DFT results

1. TiSi<sub>2</sub> (Strukturbericht C54), (011) twin boundary, Co on Ti site, one solute per 1.13 nm² of boundary, lattice parameters ordered a < b < c: DFT-r2SCAN (remark: not checked against measurements) minimum segregation energy over all sites, relative to a substitutional site in bulk TiSi<sub>2</sub> (negative if bound) 0.03 eV